Calculated properties

An ultrathin sheet of Mg2SnBr6 (under an in-plane biaxial strain of -0.8%) was studied in DFT-PBEsol, where its ΔE vs. the undeformed cell equals 0.834 meV/atom and its average in-plane stress (tensile positive) equals -0.298 N/m. Within DFT-PBEsol, an ultrathin sheet of MoTe2 (under an in-plane biaxial strain of +1.2%) is found to have a ΔE vs. the undeformed cell of 3.209 meV/atom and an average in-plane stress (tensile positive) of 1.270 N/m. Within DFT-PBE, rhombohedral Si2CGe (space group R3m, no. 160) ((0001) biaxial strain, ε∥ = +1%, ε⊥ = 0) (remark: doubtful) is found to have a ΔE vs. the undeformed cell of 1.539 meV/atom. V2Sn2S7Se (space group P3m1) (-2% uniaxial strain along [11-20]) was studied in PET-OMat-S+D3(BJ) (machine-learned potential), where its ΔE vs. the undeformed cell equals 2.688 meV/atom and its stress along the uniaxial loading direction (positive for tension) equals -2.217 GPa. Within DFT-PBEsol, tetragonal Hf2ZrSiO8 (space group I-4m2, no. 119) (-1.5% equibiaxial strain in (001)) is found to have a ΔE vs. the undeformed cell of 6.536 meV/atom and an average in-plane stress (tensile positive) of -5.725 GPa. Within DFT-PBEsol, an ultrathin sheet of GeSb2Se2Te2 (under an in-plane biaxial strain of +3.6%) is found to have a ΔE vs. the undeformed cell of 17.27 meV/atom and an average in-plane stress (tensile positive) of 3.687 N/m. Within SevenNet-0 (machine-learned potential), monoclinic ZnSnO2 (space group Pm, no. 6) (+1.5% equibiaxial strain in (001)) is found to have a ΔE vs. the undeformed cell of 1.407 meV/atom and an average in-plane stress (tensile positive) of 0.945 GPa. Within PET-OMat-S (machine-learned potential), HfZrSi2O8 (space group I-4m2) (+1% biaxial strain in the (110) plane) is found to have a ΔE vs. the undeformed cell of 2.163 meV/atom and an average in-plane stress (tensile positive) of 3.108 GPa. Pt2S2SeTe (space group C2/m) (-0.5% uniaxial strain along [010]) was studied in r2SCAN+D3(BJ), where its ΔE vs. the undeformed cell equals 0.125 meV/atom and its stress along the uniaxial loading direction (positive for tension) equals -0.554 GPa. Within SevenNet-0 (machine-learned potential), tetragonal Zr3HfO8 (space group P-4m2, no. 115) (+3% equibiaxial strain in (110)) is found to have a ΔE vs. the undeformed cell of 19.78 meV/atom and an average in-plane stress (tensile positive) of 8.532 GPa. Within DFT-PBEsol, hexagonal LaRu3Si2 (space group P6/mmm, no. 191) (-2.4% equibiaxial strain in (0001)) is found to have a ΔE vs. the undeformed cell of 14.62 meV/atom and an average in-plane stress (tensile positive) of -5.475 GPa. Within PET-OMAD-S (machine-learned potential), orthorhombic RhGe (uniaxial [100] strain of +1.6%) is found to have a ΔE vs. the undeformed cell of 1.798 meV/atom and a stress along the uniaxial loading direction (positive for tension) of 2.546 GPa. Within MACE-MPA-0 (machine-learned potential), ZrNbO4 (space group P4/mmm) (+1.12% shear strain between [110] and [001]) is found to have a ΔE vs. the undeformed cell of 0.169 meV/atom and a shear component of the stress tensor of 0.440 GPa. Ba2ZrTiO6 (space group P4/mmm) (-3% uniaxial strain along [110], other dimensions held) was studied in rigid-ion Morse (force field), where its ΔE vs. the undeformed cell equals 12.15 meV/atom and its stress along the uniaxial loading direction (positive for tension) equals -10.01 GPa. Within DFT-PBEsol, quartz (SiO2) (space group P3221, no. 154) ((0001) biaxial strain, ε∥ = +2%, ε⊥ = 0) is found to have a ΔE vs. the undeformed cell of 1.602 meV/atom and an average in-plane stress (tensile positive) of 1.355 GPa. Within RPBE, vacancy-ordered double perovskite Cs2PbCl6 (space group Fm-3m, no. 225) (uniaxial [111] strain of +0.75%) is found to have a ΔE vs. the undeformed cell of 0.104 meV/atom and a stress along the uniaxial loading direction (positive for tension) of 0.123 GPa. Within DFT (LDA), 2H-WSe2 (space group P63/mmc, no. 194) (+1% equibiaxial strain in (0001)) is found to have a ΔE vs. the undeformed cell of 2.898 meV/atom and an average in-plane stress (tensile positive) of 2.366 GPa. tetragonal SrCu2B2O6 (space group I4/mcm, no. 140) (+2% equibiaxial strain in (100)) was studied in PET-OMat-S+D3(BJ) (machine-learned potential) (remark: not the ground state), where its ΔE vs. the undeformed cell equals 4.639 meV/atom and its average in-plane stress (tensile positive) equals 2.922 GPa. tetragonal Ba2TiSnO6 (space group P4/mmm, no. 123) (-2% equibiaxial strain in (110)) was studied in rigid-ion Morse (force field), where its ΔE vs. the undeformed cell equals 11.49 meV/atom and its average in-plane stress (tensile positive) equals -7.056 GPa. Within DFT (LDA), trigonal Te (space group P3121) (-0.75% biaxial strain in the (11-20) plane) is found to have a ΔE vs. the undeformed cell of 0.977 meV/atom and an average in-plane stress (tensile positive) of -0.695 GPa. An ultrathin sheet of WSSe (under an in-plane biaxial strain of +2%) was studied in GFN1-xTB (tight binding), where its ΔE vs. the undeformed cell equals 9.592 meV/atom and its average in-plane stress (tensile positive) equals 2.422 N/m. Within SevenNet-0 (machine-learned potential), orthorhombic Ba3ZrTi2O9 (space group Pmm2, no. 25) (+3.6% equibiaxial strain in (001)) is found to have a ΔE vs. the undeformed cell of 29.27 meV/atom and an average in-plane stress (tensile positive) of 8.799 GPa. Within MACE-MPA-0 (machine-learned potential), TiSiO4 (space group P2) (+1.5% shear strain between [100] and [001]) is found to have a ΔE vs. the undeformed cell of 0.286 meV/atom and a shear component of the stress tensor of 0.381 GPa. Within rev-vdW-DF2, tetragonal CuSn3O4 (space group P4mm, no. 99) (+3% equibiaxial strain in (100)) (remark: doubtful) is found to have a ΔE vs. the undeformed cell of 4.311 meV/atom.